formula, system, theory, remark, In 3d core-level binding energy shift relative to the In average in the defect-free film [eV]
amorphous InGaZnO4, "In atom (neighbours O at 2.13, 2.19, 2.20, 2.20 and 2.27 Å; H at 1.94 Å; nearest metal Zn at 3.15 Å; 1.94 Å from the defect) at an O vacancy holding two H (charge +2; as one H on metal and a hydroxyl; the missing O was bonded to 3 In and 1 Ga; nearest metals In at 2.1 Å, In at 2.2 Å, Ga at 2.3 Å, In at 2.4 Å and Ga at 3.4 Å)", HSE06 ΔSCF on r2SCAN geometries, "not checked against measurements; a learned potential made the glass; without the cell's charged background, about 0.2 eV higher per unit of positive charge", 0.11